DFT results

Crystal; Space group; Case; Theory; Remark; Result
AuSn3; C2; -; vdW-DF-cx; -; density of states within about 0.4 eV of the Fermi level 0.447 states/eV per atom
Ti4ZnInO2 (titanium zinc indium oxide); P-6m2; Mn replacing Ti (site 1 of 2), 1 out of 16; HSE06 hybrid DFT; doubtful: the cells may be in different spin or electronic states, so their differences needn't come from the stated change; density of states within about 0.4 eV of the Fermi level 0.315 states/eV per atom
Ce5Fe2B6 (cerium iron boride); R-3m; neutral Ce vacancy (17-fold site), periodic cell with 52 atoms; r2SCAN meta-GGA; doubtful: this method may have relaxed the cell to another structure than the given one; density of states within about 0.4 eV of the Fermi level 1.059 states/eV per atom
Ba2Pt6BSb; R-3m; -; r2SCAN+SOC; -; density of states within about 0.4 eV of the Fermi level 0.425 states/eV per atom
Sc4SnBiN2 (scandium tin bismuth nitride); P-6m2; neutral antisite Sn on the Sc sublattice (site 1 of 2), periodic cell with 32 atoms; r2SCAN meta-GGA; -; density of states within about 0.4 eV of the Fermi level 0.420 states/eV per atom
TiNbPd2Si2 (titanium niobium palladium silicide); Pmn21; As replacing Si (next to 2 Nb, 4 Pd and 3 Ti), As doping level: 25%; WC; doubtful: the average over energy may be far from the value at the Fermi level itself, and can even change the other way; density of states within about 0.4 eV of the Fermi level 0.613 states/eV per atom
Ti-Co-Al compound Ti3CoAl8; P2/m; neutral Al vacancy (site 3 of 5), periodic cell with 24 atoms; EV93; -; density of states within about 0.4 eV of the Fermi level 0.569 states/eV per atom
Cu4Ni; I4/m; -; MS-PBEl; -; density of states within about 0.4 eV of the Fermi level 0.509 states/eV per atom
Pd-In compound Pd3In; Pm-3m; Ru replacing In, 1 out of 8; HSE06 hybrid DFT; -; "density of states within about 0.4 eV of the Fermi level 0.469 states/eV per atom; spin polarisation near the Fermi level -1.80 %; largest spin moment on one atom 2.497 μB"
Pd3AuBi2Sb6 (palladium gold bismuth antimonide); R-3; -; optB88-vdW; -; density of states within about 0.4 eV of the Fermi level 0.404 states/eV per atom
GeTiTe3; -; sheet; r2SCAN meta-GGA; doubtful: a missing or small moment may come from starting with too little spin, or none; density of states within about 0.4 eV of the Fermi level 0.710 states/eV per atom
TaWMoP3 (tantalum tungsten molybdenum phosphide); R3; vanadium replacing W, 1 out of 4; rMS-RPBEl; -; density of states within about 0.4 eV of the Fermi level 0.456 states/eV per atom